{"compound": "(101)-oriented alpha-cristobalite SiO₂ with 4.9 Q3 Si-OH surface sites per nm²", "system": "band of the Hf-O stretch of O bonded to C and Hf (2 modes per cell) at the reacting site after the step O-H* + Hf(OMe)4 → O-Hf(OMe)3* + MeOH, computational cell 1.6 nm² in area", "method": "r²SCAN+rVV10", "remark": "the product may have lower forms", "average length of the stretching bonds [Å]": 1.954, "bond-parallel Cartesian force constant k_∥ between the two bonded atoms [eV/Å²]": 20.4}
{"compound": "otherwise H-covered Si(110)", "system": "band of the Si-Cl stretch of Cl bonded to Si (one mode per cell) at the reacting site before the step SiH2Cl* → SiH* + HCl(g) (at two bonded surface atoms (Si-SiH2Cl and Si-H)), 1.3 nm² cell", "method": "r²SCAN+rVV10", "average length of the stretching bonds [Å]": 2.067, "bond-parallel Cartesian force constant k_∥ between the two bonded atoms [eV/Å²]": 14.2}